r2SCAN+U predicts that Al1 O6 Sr2 W1 (I4/mmm) has a one-dimensional r.m.s. amplitude of vibration of strontium atoms at 298 K of 0.078 Å, a one-dimensional r.m.s. amplitude of vibration of aluminum atoms at 298 K of 0.058 Å, a one-dimensional r.m.s. amplitude of vibration of tungsten atoms at 298 K of 0.049 Å and a one-dimensional r.m.s. amplitude of vibration of oxygen atoms at 298 K of 0.085 Å.

r2SCAN meta-GGA gives Ca2 Cu3 Ge4 Ru1 (P-4m2) a K/G of 2.35.

r2SCAN+rVV10 with dielectric-dependent hybrid r2SCAN band edges predicts that tetragonal ZnSnP2(100) with a tetragonal Ga2AsP(001) [zincblende (100)] overlayer, coincidence cell 4 (remark: not checked against measurements) has a valence band offset (Ga2AsP relative to ZnSnP2) of 0.07 eV and a conduction band offset (Ga2AsP relative to ZnSnP2) of 0.14 eV.

r2SCAN meta-GGA predicts that TbPdIn (P-62m) has a lowest bulk plasmon energy of 12.11 eV and a width of the hyperbolic frequency range of 0.00 eV.

r2SCAN+rVV10 with HSE06 band edges predicts that antisite O on the Bi sublattice (O_Bi) in Ba4 Bi2 O1 (I4mm) (Wyckoff 2a (0, 0, 0.53), at the chemical potential limit that most favors the defect) has a charge-state +1 formation energy (EF at the VB maximum) of 0.51 eV.

r2SCAN+rVV10 gives RbHgPdBr5 (C2/c) a Hg quadrupolar coupling constant CQ (absolute value) of 216 MHz and a highest NQR transition frequency for Hg of 117 MHz.

r2SCAN + SOC gives hole-type charge carriers in BeS (beryllium sulfide) (P63mc) a Seebeck coefficient at 600 K and a carrier concentration of 1e+18 cm⁻³ of 667 μV/K, a Seebeck coefficient at 600 K and a carrier concentration of 1e+19 cm⁻³ of 469 μV/K, a Seebeck coefficient at 600 K and a carrier concentration of 1e+20 cm⁻³ of 281 μV/K and a Seebeck coefficient at 600 K and a carrier concentration of 1e+21 cm⁻³ of 121 μV/K.

r2SCAN+rVV10 with HSE06 band edges gives a native Cd interstitial (Cd_i) in Cd2 Mg1 Te3 (Cc) (under the most favorable growth conditions for the defect) (remark: further charges may be stable) a midgap formation energy of 1.06 eV.

r2SCAN shifted to the HSE06 gap gives Bi2CuRuO6 (P21/c) an absorption coefficient at 589 nm from direct transitions of 25 per μm.

r2SCAN+rVV10 gives the 197Au Mössbauer spectrum of Au2 F12 Mg1 (P-4m2) an Au Mössbauer ΔEQ of -1.94 mm/s, an EFG tensor eigenvalue Vzz for Au of -18.3 ×10²¹ V/m² and a quadrupole asymmetry parameter for gold of 0.02.

r2SCAN meta-GGA predicts that Ag1 Au2 Zn8 (Immm) has an EFG tensor eigenvalue Vzz for Au of 5.77 ×10²¹ V/m², a quadrupole asymmetry parameter for gold of 0.23, an Au quadrupolar coupling constant CQ (absolute value) of 76.3 MHz and a highest NQR transition frequency for Au of 38.5 MHz.

r2SCAN meta-GGA gives the 197Au Mössbauer spectrum of Ag1 Au1 S3 Te1 (P21/m) an Au Mössbauer ΔEQ of 2.82 mm/s, an EFG tensor eigenvalue Vzz for Au of 26.5 ×10²¹ V/m² and a quadrupole asymmetry parameter for gold of 0.15.

r2SCAN + SOC gives Cr1 V5 (Cmmm) a MAE per unit volume of 0.0088 MJ/m³ and a magnetic anisotropy energy (MAE) of 0.0011 meV per magnetic atom.

r2SCAN meta-GGA gives Bi3 O9 Sb1 Ti1 (P21) an e⁻ polaron eff. mass of 6.5 mₑ.

r2SCAN meta-GGA predicts that the 197Au Mössbauer spectrum of Au2 Ba3 Zn3 (Cmcm) has an Au Mössbauer ΔEQ of 2.85 mm/s, an EFG tensor eigenvalue Vzz for Au of 26.9 ×10²¹ V/m² and a quadrupole asymmetry parameter for gold of 0.03.

r2SCAN meta-GGA gives Hf4 Ir1 Ru3 (I4/mmm) an Ir quadrupolar coupling constant CQ (absolute value) of 24.4 MHz and a highest NQR transition frequency for Ir of 12.2 MHz.

r2SCAN+rVV10 gives the 193Ir Mössbauer spectrum of RbPbIrCl6 (P-31c) an Ir Mössbauer ΔEQ of 0.23 mm/s, an EFG tensor eigenvalue Vzz for Ir of 1.47 ×10²¹ V/m² and a quadrupole asymmetry parameter for iridium of 0.00.

r2SCAN meta-GGA predicts that Fe1 La1 N3 (C2/m) has a smallest spin wave velocity of 3.5 km/s.

r2SCAN+rVV10 with HSE06 band edges gives tetragonal Pb2ZrTiO6(110) [perovskite (100)] with a tetragonal AlInP2(001) [zincblende (100)] overlayer a valence band offset (AlInP2 relative to Pb2ZrTiO6) of 1.94 eV and a conduction band offset (AlInP2 relative to Pb2ZrTiO6) of 1.01 eV.

r2SCAN + SOC predicts that Cr1 Pd6 V1 (P4/mmm) has a MAE per unit volume of 0.10 MJ/m³ and a magnetic anisotropy energy (MAE) of 0.038 meV per magnetic atom.

r2SCAN meta-GGA gives Ba1 Ca2 Pd1 Sr1 (P4/mmm) a Sr quadrupolar coupling constant CQ (absolute value) of 65.4 MHz, a highest NQR transition frequency for Sr of 10.9 MHz and a quadrupole asymmetry parameter for calcium of 0.06.

r2SCAN + SOC gives F8 Mn1 Y2 (C2/m) a MAE per unit volume of 0.0061 MJ/m³ and a magnetic anisotropy energy (MAE) of 0.0050 meV per magnetic atom.

r2SCAN with HSE06 band edges predicts that vanadium incorporated on the Hf sublattice in OII-hafnium oxide (under the most favorable growth conditions for the defect) has a charge-state +1 formation energy (EF at the VB maximum) of -0.14 eV, a charge-state 0 formation energy (EF at the VB maximum) of 1.53 eV, a charge-state -1 formation energy (EF at the VB maximum) of 3.87 eV and a charge-state -2 formation energy (EF at the VB maximum) of 8.20 eV.

r2SCAN+rVV10 gives the 197Au Mössbauer spectrum of Au1 Cl6 Rb3 (P21/c) an Au Mössbauer ΔEQ of -0.41 mm/s, an EFG tensor eigenvalue Vzz for Au of -3.86 ×10²¹ V/m² and a quadrupole asymmetry parameter for gold of 0.25.

r2SCAN meta-GGA predicts that the 197Au Mössbauer spectrum of CaPtAu (Imma) has an Au Mössbauer ΔEQ of -3.40 mm/s, an EFG tensor eigenvalue Vzz for Au of -31.7 ×10²¹ V/m² and a quadrupole asymmetry parameter for gold of 0.25.

r2SCAN + SOC gives B2 Fe1 Y1 (Pnma) a Fe orbital moment for magnetization along the b axis of 0.044 Bohr magnetons.

r2SCAN+rVV10 gives Cs3IrBr7 (P4/mbm) an EFG tensor eigenvalue Vzz for Ir of -38.3 ×10²¹ V/m², a quadrupole asymmetry parameter for iridium of 0.01, an Ir quadrupolar coupling constant CQ (absolute value) of 757 MHz and a highest NQR transition frequency for Ir of 378 MHz.

r2SCAN + SOC predicts that Co5 Hf6 Ir1 (Immm) has a MAE per unit volume of 0.82 MJ/m³, a magnetic anisotropy energy (MAE) of 0.20 meV per magnetic atom, a μ₀H_K of 6.0 T and a magnetic hardness parameter of 2.94.

HSE06 + SOC predicts that beta-cesium lead bromide has a Seebeck coefficient S of the undoped material at 600 K of 1 μV/K.

r2SCAN meta-GGA gives Ca2 Cu4 Ge3 Pt1 (P-4m2) an EFG tensor eigenvalue Vzz for Pt of 5.89 ×10²¹ V/m² and a quadrupole asymmetry parameter for platinum of 0.00.

r2SCAN meta-GGA gives Ti5NbIr6 (Immm) a quadrupole asymmetry parameter for niobium of 0.28.

r2SCAN+rVV10 predicts that an orthorhombic Pd3S(001)/cubic Bi2Sn2O7(110) junction has an interface dipole of 0.49 eV.